Computed values

HSE06 ΔSCF on r²SCAN+rVV10 geometries gives a Sn atom (in C4H12N2Sn, which has no bond to the surface; bonded to 2 N) of reacted Sn(NMe2)4 (split into C7H21N3Sn (with CH3 from the slab, with no bond to the surface) and C2H6N (on Si)) on α-cristobalite SiO2(101) with a surface Si–CH3 density of 4.9 nm⁻² (adsorption density 0.61 nm⁻²) (remark: its lab check passed, but had no case like this; its calibration, in a metal, may not carry over; other products may be lower) a core-level Sn 3d5/2 binding energy (from the vacuum level of the adsorbate-free surface, calibrated to one measured line) of 490.26 eV.